| Compound | Symmetry | Method | Static dielectric constant |
|---|---|---|---|
| cubic ordered Sr<sub>0.25</sub>Ca<sub>0.75</sub>Se | Pm-3m, #221 | DFT-PBEsol | 12.6 |